[DFT (PBEsol)] SmRh (space group Pm-3m), (110) surface, 7.2 Å film: surface energy = 1.07 J/m²